{"compound": "Hg2MnTe3", "space_group": "P3m1", "method": "r2SCAN+rVV10", "electron eff. mass (ab plane) [m_e]": 0.044, "m_e*[001] [m_e]": 0.093}
{"compound": "MgGa4Al", "space_group": "#187", "method": "r²SCAN", "ε_1 at 633 nm": -25, "imaginary part of the dielectric function at 633 nm": 47}
{"compound": "K2Mg(NH2)4", "space_group": "#14", "method": "HSE06", "calculated minimum direct energy gap [eV]": 3.96, "calculated E_g^SOC [eV]": 3.96}
{"compound": "RbTe3", "space_group": "#12", "method": "r2SCAN+rVV10", "density of states at the Fermi level with spin-orbit coupling [per eV per atom]": 0.03}
{"compound": "HoSI", "space_group": "#59", "method": "r2SCAN+rVV10", "shear modulus of elasticity [GPa]": 15.9, "Young's modulus E [GPa]": 38.6, "Poisson's ratio": 0.21, "calculated density [g/cm3]": 5.37, "bulk modulus B [GPa]": 15.4, "universal anisotropy factor A_U": 3.0}
{"compound": "YScSbSe", "space_group": "#160", "method": "r2SCAN+rVV10", "unscreened Drude plasma energy [eV]": 2.48, "lowest principal unscreened plasma frequency [eV]": 2.00, "lowest plasmon energy [eV]": 15.96, "interband absorption edge [eV]": 0.49, "total solar absorptance of an opaque surface [%]": 59, "visible light transmission (VLT) through a 10 nm film [%]": 37}
{"compound": "PdGeO4", "space_group": "#12", "method": "r2SCAN+rVV10", "shear modulus of elasticity [GPa]": 57.6, "Young's modulus E [GPa]": 142, "Poisson's ratio": 0.23, "calculated density [g/cm3]": 6.10, "bulk modulus B [GPa]": 48.9, "universal anisotropy factor A_U": 10}
{"compound": "MnAuTe4", "space_group": "#12", "method": "r2SCAN+rVV10", "m(Mn) [Bohr magnetons]": 3.90}